Computed values

At the SevenNet-l3i5 (machine-learned potential) level, AgIn [Pm] (-1.6% biaxial strain in the (001) plane) shows a V/N of 21.5 Å^3/atom.

At the PBEsol level, ordered TiS1.5Se0.5 [P3m1] (on the lattice of Mo2S3Se) shows a N(E) within ~0.2 eV of EF of 0.391 states/eV per atom.

According to PBEsol, Fe3Al3Te4O4 [R3m] has a theoretical electronic band gap of 0.00 eV.

At the LDA level, PbSi4C4Sn [P3m1] (+2.4% biaxial strain in the (0001) plane) shows a N(E) within ~0.2 eV of EF of 0.183 states/eV per atom, a strain energy per atom of 18.36 meV atom⁻¹ and an average in-plane normal stress (+ tensile, − compressive) of 8.184 GPa.